Li2MnW2O8 (space group P-1) | r²SCAN+U | shear modulus G 57 GPa | elastic modulus (E) 145 GPa
ordered ZnSe$_{0.2}$S$_{0.8}$ (space group I$\bar{4}$) | r²SCAN+rVV10 | shear modulus G 34 GPa | elastic modulus (E) 90 GPa
CdWN2 (space group P63/mmc) | r²SCAN+rVV10 | shear modulus G 65 GPa | elastic modulus (E) 175 GPa
LaSF (space group P4/nmm) | r²SCAN+rVV10 | shear modulus G 49 GPa | elastic modulus (E) 127 GPa
Na$_3$Ir$_4$Ge$_4$ (space group I$\bar{4}$3m) | PBEsol | shear modulus G 43 GPa | elastic modulus (E) 116 GPa
PtIn12V3O28 (space group P1) | r2SCAN | shear modulus G 67 GPa | elastic modulus (E) 175 GPa
Ta$_2$VC$_2$ (space group R$\bar{3}$m) | PBEsol | shear modulus G 170 GPa | elastic modulus (E) 422 GPa
CaSn$_7$(SCN)$_8$F$_8$ (space group Cm) | r²SCAN+rVV10 | shear modulus G 9 GPa | elastic modulus (E) 24 GPa
LaPt$_2$Al$_2$ (space group I4/mmm) | r2SCAN | shear modulus G 23 GPa | elastic modulus (E) 64 GPa
NaYSi$_4$ (space group I$\bar{4}$m2) | r2SCAN | shear modulus G 40 GPa | elastic modulus (E) 103 GPa
B11 TiAu | PBEsol | shear modulus G 70 GPa | elastic modulus (E) 185 GPa
GdFe$_2$Ge$_2$ (space group I4/mmm) | r2SCAN | shear modulus G 61 GPa | elastic modulus (E) 154 GPa
Cs$_4$OsO$_4$ (space group C2/m) | r2SCAN | shear modulus G 12 GPa | elastic modulus (E) 32 GPa
CsCl-type TmAu | r2SCAN | shear modulus G 38 GPa | elastic modulus (E) 103 GPa
Y$_4$Ga$_3$Si (space group Pmm2) | r2SCAN | shear modulus G 54 GPa | elastic modulus (E) 131 GPa
Pt$_2$CuSn$_4$ (space group R$\bar{3}$m) | r²SCAN+rVV10 | shear modulus G 36 GPa | elastic modulus (E) 97 GPa
BiScTe3 (space group Pnma) | r²SCAN+rVV10 | shear modulus G 15 GPa | elastic modulus (E) 39 GPa
CoAl$_{15}$Sn$_8$O$_{32}$ (space group P1) | r2SCAN | shear modulus G 29 GPa | elastic modulus (E) 74 GPa
Hf2CuAl3 (space group R-3m) | r2SCAN | shear modulus G 97 GPa | elastic modulus (E) 234 GPa
Na2NbI6 (space group R-3) | r²SCAN+rVV10 | shear modulus G 6 GPa | elastic modulus (E) 16 GPa
W$_2$FeB$_2$ (space group Immm) | r2SCAN | shear modulus G 200 GPa | elastic modulus (E) 496 GPa
ZrPtAl (space group P$\bar{6}$2m) | r2SCAN | shear modulus G 55 GPa | elastic modulus (E) 149 GPa
Sc3CuSi2 (space group Pnma) | r2SCAN | shear modulus G 62 GPa | elastic modulus (E) 152 GPa
Li6PbBi (space group P4/mmm) | r²SCAN+rVV10 | shear modulus G 22 GPa | elastic modulus (E) 52 GPa